Crystal, System, Functional, Remark, Result
"free-standing HfO2 slab (parent phase: polar orthorhombic Pca21, orientation: (001), cation layers: 6)", "polar axis ∥ c, HF coverage of 2 per 26 Å² cell on each face, face signs from as-cut P", LDA on r2SCAN+rVV10 geometries, "not checked against measurements; the film left that phase as it relaxed, and what it became depends on the search", "slab energy in excess of the bulk crystal and free HF at 0 K, divided by the total area of both surfaces -1.280 J/m^2; energy above the monoclinic bulk (space group P21/c), with HF referenced to the free molecule at 0 K -300.4 meV per cation"
"t-ZrO2 (001) slab in vacuum (P42/nmc, 6 cation layers)", "planes indexed using lattice constants 3.6, 3.6, 5.2 Å, after adsorption of 2 H2O on each face of the 26 Å² cell", r2SCAN on r2SCAN+rVV10 geometries, "not checked against measurements; the film left that phase as it relaxed, and what it became depends on the search", "slab energy in excess of the bulk crystal and free H2O at 0 K, divided by the total area of both surfaces -0.287 J/m^2; energy above the monoclinic bulk (space group P21/c), with H2O referenced to the free molecule at 0 K 2.6 meV per cation"
"unsupported w-ZnO(0001) film (P6_3mc, 2 cation layers)", "2×2 cell, with 1 × (O²⁻ added on the positive face and O²⁻ taken off on the negative face) per 36 Å² cell, faces named by its polarization as cut", r2SCAN+rVV10, "not checked against measurements; the film left that phase as it relaxed, and what it became depends on the search; the phase may yet survive in DFT", "slab energy in excess of the bulk crystal divided by the total area of both surfaces 0.949 J/m^2; E_rel (ref. bulk WZ, P63mc) 535.1 meV per cation; vacuum level difference between the polar faces (positive minus negative) 0.00 eV"
a free-standing (011) film of 8 cation layers cut from polar orthorhombic (Pca21) Hf0.5Zr0.5O2, "polar axis c, Hf and Zr in alternate planes, 1×2 cell, with 1 × (F⁻ added on the positive face and O replaced by F on the negative face) per 75 Å² cell", PBEsol on r2SCAN+rVV10 geometries, not checked against measurements; includes the effect of the field from its faces' net charge, "slab excess energy over the bulk crystal and isolated HF and H2O at 0 K, divided by the combined area of both faces 1.199 J/m^2; relative energy (references: monoclinic P21/c bulk, free HF and free H2O, 0 K) 405.8 meV per cation"